formula, symmetry, case, experiment, method, result
MgCo4Ga3, R-3m, -, -, DFT-PBEsol, electronic density of states near the Fermi level (within about 0.2 eV) 0.338 states/eV per atom
tetragonal Ta8 V1, "I4/mmm, no. 139", -, -, DFT (LDA), electronic density of states near the Fermi level (within about 0.2 eV) 1.372 states/eV per atom
cubic Ga1 Nb6 Sn1, "Pm-3, no. 200", lattice parameters set to Nb6GaGe values, -, WC, electronic density of states near the Fermi level (within about 0.2 eV) 1.434 states/eV per atom
orthorhombic C3 Ge2 Si4 Zr1, "Imm2, no. 44", -, -, DFT (LDA), electronic density of states near the Fermi level (within about 0.2 eV) 0.265 states/eV per atom
monoclinic Ge1 Ni1 Si1 Zr2, "C2/m, no. 12", -2.4% (001) biaxial strain, -, r2SCAN+rVV10, electronic density of states near the Fermi level (within about 0.2 eV) 0.514 states/eV per atom
orthorhombic Ag3 Nb2 Pt1, "Pmm2, no. 25", -, -, DFT-HSE06, electronic density of states near the Fermi level (within about 0.2 eV) 0.322 states/eV per atom
rhombohedral Cd2 Se5 Sn2 Zn1, "R3m, no. 160", under an applied pressure of 3 GPa, -, DFT-HSE06, electronic density of states near the Fermi level (within about 0.2 eV) 0.053 states/eV per atom
hexagonal Ni3 Si2 Y1, "P6/mmm, no. 191", -, -, BEEF-vdW, electronic density of states near the Fermi level (within about 0.2 eV) 0.750 states/eV per atom
orthorhombic Ge3 O1 Ti4, "Cmmm, no. 65", -, -, DFT-PBEsol, electronic density of states near the Fermi level (within about 0.2 eV) 0.638 states/eV per atom
Heusler Co2MnGa, "Fm-3m, no. 225", -, "ordered moment = 3 μB (L21, for Mn)", LAK, electronic density of states near the Fermi level (within about 0.2 eV) 0.879 states/eV per atom; Fermi-surface average of vF 2.850 10⁵ m/s; spin polarization P close to the Fermi level -45.22 %; largest on-site spin moment 3.127 μB
tetragonal Hf4 Mn1 Rh3, "P4/mmm, no. 123", uniaxial strain ε = +1.6% along [110], -, DFT-HSE06, electronic density of states near the Fermi level (within about 0.2 eV) 0.404 states/eV per atom; E_strain 2.582 meV atom⁻¹; uniaxial stress σ (positive in tension) 3.031 GPa
rhombohedral Ga3 Hf1 Zn3, "R-3m, no. 166", -1.5% (0001) biaxial strain, -, DFT-r2SCAN, electronic density of states near the Fermi level (within about 0.2 eV) 0.241 states/eV per atom; E_strain 6.027 meV atom⁻¹; mean in-plane stress σ∥ (positive = tensile) -3.790 GPa
tetragonal Au1 Nb8, "I4/mmm, no. 139", +2% (001) biaxial strain, -, HSE12s, electronic density of states near the Fermi level (within about 0.2 eV) 0.739 states/eV per atom; E_strain 11.21 meV atom⁻¹; mean in-plane stress σ∥ (positive = tensile) 4.848 GPa
V4TiC5, R-3m, -1% biaxial strain in the (0001) plane, -, r2SCAN+D3(BJ), electronic density of states near the Fermi level (within about 0.2 eV) 0.398 states/eV per atom; E_strain 3.865 meV atom⁻¹; mean in-plane stress σ∥ (positive = tensile) -7.042 GPa
tetragonal Co4 Fe5 Pt1, "P4/mmm, no. 123", uniaxial strain ε = +3.6% along [001], -, DFT-PBEsol, electronic density of states near the Fermi level (within about 0.2 eV) 0.795 states/eV per atom; spin polarization P close to the Fermi level -57.81 %; largest on-site spin moment 2.784 μB; E_strain 5.131 meV atom⁻¹; uniaxial stress σ (positive in tension) 4.162 GPa
orthorhombic Mo3 Nb3 W2, "Immm, no. 71", -1% (001) biaxial strain, -, DFT-PBEsol, electronic density of states near the Fermi level (within about 0.2 eV) 0.461 states/eV per atom; E_strain 4.273 meV atom⁻¹; mean in-plane stress σ∥ (positive = tensile) -4.453 GPa